According to r²SCAN, CaAlSn in P63/mmc has an E$_{f}$ of -0.49 eV/atom.
According to r2SCAN+U, orthorhombic LuCrO$_{3}$ has a net spin moment of 0.00 μB per atom.
According to r²SCAN, Li$_{2}$CoH$_{7}$ in Imm2 (NSP calculation) has a density of 1.90 g/cc and an atomisation energy per atom of 2.63 eV/atom.
At the r²SCAN level, GeN2H2 in Fdd2 shows a calculated band gap of 3.87 eV.
According to r2SCAN+U, SrFeInO$_{4}$ in R3m has a net spin moment of 0.00 μB per atom.
At the r²SCAN level, Cs$_{3}$AuSn$_{4}$ in Pmmn shows a density of 5.06 g/cc, an E$_{hull}$ (compound itself excluded from the hull) of -45 meV per atom and an atomisation energy per atom of 2.72 eV/atom.
At the r²SCAN level, monoclinic Sr$_{2}$CaWO$_{6}$ shows an E$_{f}$ of -3.06 eV/atom.
According to PBE, GeB$_{2}$O$_{5}$ in P-42$_{1}$m has a net spin moment of 0.00 μB per atom.
According to r2SCAN+U, Li$_{2}$FeO$_{3}$ in C2/m has a maximum atomic magnetic moment μ$_{max}$ of 3.35 μB, a μ$_{0M}$ of 0.00 T, an absolute DOS spin polarization at E$_{F}$ of 0.0 % and a lowest energy among non-FM spin configurations, referenced to FM of -14 meV per magnetic atom.
At the PBE level, Zn(NH$_{2}$)$_{2}$ in I-42d shows a density of 2.20 g/cc, an E$_{hull}$ (compound itself excluded from the hull) of -48 meV per atom and an atomisation energy per atom of 3.26 eV/atom. Measurements on Zn(NH2)2 (phase not stated) find a density of 2.13 g/cm³ (powder, 298 K, amorphous).
At the PBEsol+DMFT at 600 K level, NiO(OH) in P2$_{1}$ (double counting: following, kelvin: 600) shows a relative spectral weight of the magnetic ions at the poorer edge of that gap of 0.0 %.
According to r2SCAN+rVV10, Cu2IO6 in P2/m has a calculated band gap of 0.57 eV.